[rev-vdW-DF2] COH/ZrSi2(021) (c < a < b setting, Si-terminated): shortest adsorbate-to-substrate C–Si bond distance = 1.90 Å, shortest adsorbate-to-substrate C–Zr bond distance = 2.59 Å, C–O bond distance in the adsorbate = 1.42 Å, O–H bond distance in the adsorbate = 0.98 Å